Calculated properties

* H_O defect, a single H in place of O, in a-SnO2, average over 3 sites with 2 Sn around the site: DFT-HSE06 (remark: a learned potential made the glass; not checked against measurements; in r2SCAN it would probably ionise first at some sites) minimum one-step migration barrier of H from a metal cation to a lattice oxygen, giving OH, in the +1 charge state 0.60 eV, lowest barrier for a single H hop between metal atoms, charge state +1 2.06 eV
* H interstitial in amorphous In-Al-Zn-O (In:Al:Zn = 3:1:2), avg. over sites: DD-PBE0 (remark: a learned potential made the glass; not checked against measurements; in r2SCAN it would probably ionise first at some sites; a larger cell would probably lower r2SCAN's barrier at most sites) minimum one-step migration barrier of H from a metal cation to a lattice oxygen, giving OH, in the -1 charge state 1.19 eV
* interstitial F in amorphous InGaZnO4 (cooled at 270 K/ps), mean over sites: HSE06 (relaxed in HSE06) (remark: a learned potential made the glass; not checked against measurements; a lower hop is often missed; one hop doesn't show how mobile it is) lowest single-hop migration barrier of F, charge -1 0.95 eV
* interstitial Cl in amorphous In-Zn-O with an In/Zn atomic ratio of 1/5, avg. over sites: HSE06 (relaxed in HSE06) (remark: a learned potential made the glass; not checked against measurements; a lower hop is often missed; one hop doesn't show how mobile it is) lowest single-hop migration barrier of Cl, charge -1 1.42 eV
* interstitial H in amorphous In-Al-O with an In/Al atomic ratio of 2/1, avg. over sites: DFT-HSE06 (remark: a learned potential made the glass; not checked against measurements; in r2SCAN it would probably ionise first at some sites) lowest barrier for a single H hop between metal atoms, charge state -1 0.83 eV
* interstitial O2 in an amorphous In–Ga–Zn oxide with atomic ratio In:Ga:Zn = 1:2:1, sites beside voids, averaged: DFT-HSE06 (remark: a learned potential made the glass; not checked against measurements; it may sooner change its charge at most sites; a lower hop is often missed; one hop doesn't show how mobile it is; the sites that gave a value needn't be typical) minimum energy barrier for one O2 hop to another site at charge 0 2.17 eV
* O-site Cl dopant in amorphous InGaZnO (In/Ga/Zn = 1/3/6), avg. over sites: DFT-HSE06 (remark: a learned potential made the glass; not checked against measurements; a lower hop is often missed; one hop doesn't show how mobile it is; the sites that gave a value needn't be typical) lowest single-hop migration barrier of Cl, charge +1 1.24 eV
* F_O in amorphous In-Zn oxide (In:Zn = 5:1), avg. over sites: DFT-r2SCAN (remark: a learned potential made the glass; not checked against measurements; a lower hop is often missed; one hop doesn't show how mobile it is; the sites that gave a value needn't be typical) lowest single-hop migration barrier of F, charge +1 1.54 eV
* interstitial F in amorphous In-Ga-Zn oxide (In:Ga:Zn = 2:1:1), mean over 3 sites with 1 In + 1 Ga + 1 Zn around the defect's anion: DFT-HSE06 (remark: a learned potential made the glass; not checked against measurements; a lower hop is often missed; one hop doesn't show how mobile it is) lowest single-hop migration barrier of F, charge -1 1.02 eV
* interstitial H in amorphous In-Hf-O with an In/Hf atomic ratio of 5/1, avg. over sites: DD-PBE0 (remark: a learned potential made the glass; not checked against measurements; in r2SCAN it would probably ionise first at some sites) lowest barrier for a single H hop between metal atoms, charge state -1 0.88 eV
* O interstitial in amorphous In-Ga-Zn-O (In:Ga:Zn = 1:3:2), avg. over sites: DFT-HSE06 (remark: a learned potential made the glass; not checked against measurements; it may sooner change its charge at some sites; a lower hop is often missed) lowest single-hop barrier (charge -2, the spare oxide ion moves on) 0.94 eV
* an O vacancy in amorphous In-Ga-Zn oxide (In:Ga:Zn = 3:2:1), mean over 4 sites with 1 In + 2 Ga around the O site: DFT-HSE06 (remark: a learned potential made the glass; not checked against measurements) minimum single-hop barrier for vacancy migration, q = +2 0.95 eV
* interstitial H in amorphous In-Si-O with an In/Si atomic ratio of 14/1, avg. over sites: HSE06 (relaxed in HSE06) (remark: a learned potential made the glass; not checked against measurements; in r2SCAN it would probably ionise first at some sites) lowest barrier for a single H hop between metal atoms, charge state -1 0.82 eV
* interstitially incorporated N2 molecule in amorphous gallium-zinc oxide (Ga:Zn molar ratio of 2:1), sites beside voids, averaged: DFT-r2SCAN (remark: a learned potential made the glass; not checked against measurements; a lower hop is often missed; one hop doesn't show how mobile it is) minimum energy barrier for one N2 hop to another site at charge 0 1.34 eV
* Cl_O in amorphous Ga-Zn oxide (Ga:Zn = 5:1), avg. over sites: DFT-r2SCAN (remark: a learned potential made the glass; not checked against measurements; a lower hop is often missed; one hop doesn't show how mobile it is) lowest single-hop migration barrier of Cl, charge +1 1.64 eV
* missing oxygen atom in amorphous In-Sn-Zn oxide with In, Sn and Zn in the atomic ratio 4:1:1, avg. over sites: DD-PBE0 (remark: a learned potential made the glass; not checked against measurements; only 5 of 24 sites gave a value; in r2SCAN it would probably ionise first at most sites; a larger cell would probably lower r2SCAN's barrier at most sites) minimum single-hop barrier for vacancy migration, q = 0 1.86 eV
* Cl_O in amorphous In-Ga oxide (In:Ga = 1:1), avg. over sites: DFT-HSE06 (remark: a learned potential made the glass; not checked against measurements; a lower hop is often missed; one hop doesn't show how mobile it is) lowest single-hop migration barrier of Cl, charge +1 1.90 eV
* missing oxygen atom in amorphous In-Sn-Zn oxide with In, Sn and Zn in the atomic ratio 1:1:1, avg. over sites: DFT-HSE06 (remark: a learned potential made the glass; not checked against measurements) minimum single-hop barrier for vacancy migration, q = +2 0.60 eV
* single H trapped at an O vacancy in amorphous In–W–O with an In:W cation ratio of 14:1, avg. over sites: DD-PBE0 (remark: a learned potential made the glass; not checked against measurements; only 6 of 12 sites gave a value; in r2SCAN it would probably ionise first at most sites) minimum one-step migration barrier of H from a metal cation to a lattice oxygen, giving OH, in the +1 charge state 1.37 eV
* single H trapped at an O vacancy in amorphous In–Sc–O with an In:Sc cation ratio of 5:1, avg. over sites: DFT-HSE06 (remark: a learned potential made the glass; not checked against measurements; in r2SCAN it would probably ionise first at some sites) minimum one-step migration barrier of H from a metal cation to a lattice oxygen, giving OH, in the +1 charge state 1.48 eV
* interstitial H in amorphous In-Si oxide (In:Si = 5:1), mean over sites: DD-PBE0 (remark: a learned potential made the glass; not checked against measurements) lowest single-hop barrier for proton transfer to another O, charge +1 0.71 eV
* H interstitial in amorphous In-Ga-Mg-O (In:Ga:Mg = 1:1:1), avg. over sites: HISS (remark: a learned potential made the glass; not checked against measurements) lowest single-hop barrier for proton transfer to another O, charge +1 0.78 eV
* interstitial O in amorphous Ga2O3, mean over sites: DD-PBE0 (remark: a learned potential made the glass; not checked against measurements; a lower hop is often missed) lowest single-hop barrier (charge -2, the spare oxide ion moves on) 1.02 eV